According to DFT (r2SCAN), an O atom (bonded to 2 In and 2 Zn; 2.67 Å from the defect) at an O vacancy holding two H (charge +2; as one H on metal and a hydroxyl; the missing O was bonded to 2 In, 1 Ga and 1 Zn; nearest metals Ga at 1.7 Å, Zn at 2.0 Å, In at 2.6 Å, In at 2.9 Å and Ga at 3.1 Å) in low-density amorphous InGaZnO4 (5.53 g/cm³) (remark: such values missed their lab check; a learned potential made the glass) has a C_Q (e²qQ/h) of ¹⁷O of -1.78 MHz and an asymmetry ηQ of the quadrupole coupling tensor of 0.56.